Computed values

Fe3GaSn2 (space group P6/mmm), neutral vacancy on the Ga sublattice, 36-atom supercell, elemental reference states by DFT (r2SCAN) → formation energy E_f 2.54 eV
InMnTiS3 (space group Cmcm), neutral In self-interstitial, 36-atom supercell, elemental reference states by DFT-PBEsol (remark: not the ground state) → formation energy E_f 1.81 eV
NiAu3 (space group P4/mmm), neutral C interstitial, Au-rich case, periodic cell with 32 atoms by DFT-PBEsol → formation energy E_f 1.34 eV
HfSSe (space group P3m1), neutral vacancy on the Hf sublattice (site 5 of 5), 45-atom supercell, elemental reference states by rev-vdW-DF2 → formation energy E_f 7.26 eV
Sr4Bi2Sb (space group I-42d), neutral vacancy on the Bi sublattice, 28-atom supercell, elemental reference states by hybrid DFT (HSE06) (remark: doubtful: it includes the strain energy of another functional's geometry) → formation energy E_f 0.08 eV
La8PtGe5 (space group I-4), neutral vacancy on the La sublattice (9-fold site), 28-atom supercell, elemental reference states by DFT-PBEsol → formation energy E_f 2.79 eV
RhPdNi2Ge2 (space group P4mm), neutral Pd-on-Ge antisite defect (next to 4 Ni, 4 Pd and 1 Rh), 24-atom supercell, elemental reference states by DFT (LDA) (remark: doubtful: it includes the strain energy of another functional's geometry) → formation energy E_f 3.02 eV
La3AgAl3Ge2 (space group P31m), neutral vacancy on the Ge sublattice, 27-atom supercell, elemental reference states by DFT-PBEsol → formation energy E_f 1.96 eV
Ca6Pt5Au (space group Immm), neutral vacancy on the Ca sublattice (next to 2 Au, 6 Ca and 6 Pt), 24-atom supercell, elemental reference states by BEEF-vdW (remark: doubtful: it includes the strain energy of another functional's geometry) → formation energy E_f 2.50 eV
AuAg14Zn (space group Amm2), neutral Au-on-Ag antisite defect (site 6 of 7), 32-atom supercell, elemental reference states by hybrid DFT (HSE06) (remark: doubtful: it includes the strain energy of another functional's geometry) → formation energy E_f -0.19 eV
Pb5SnS3Se3 (space group Pm), neutral Sn-on-Se antisite (site 3 of 3), 24-atom cell, from the pure elements by DFT-PBEsol → formation energy E_f 2.50 eV
Cd8Se5Te3 (space group P3m1), neutral Se self-interstitial, 48-atom supercell, elemental reference states by hybrid DFT (HSE06) → formation energy E_f 1.36 eV
Sr3Bi2 (space group R-3c), neutral Xe interstitial, 30-atom cell, Bi-rich by MACE-MPA-0 (machine-learned potential) → formation energy E_f -0.41 eV
RbKZnGe (space group Amm2), neutral vacancy on the Zn sublattice, 32-atom supercell, elemental reference states by DFT (r2SCAN) → formation energy E_f 1.60 eV
Cd5Zn3Se8 (space group Cm), neutral vacancy on the Zn sublattice (site 2 of 3), 32-atom supercell, elemental reference states by rev-vdW-DF2 (remark: doubtful: it includes the strain energy of another functional's geometry) → formation energy E_f 3.02 eV
Zr2Pt3NiSi4 (space group P-4m2), neutral Pt vacancy (5-fold site), 40-atom cell, from the pure elements by DFT-PBEsol → formation energy E_f 3.32 eV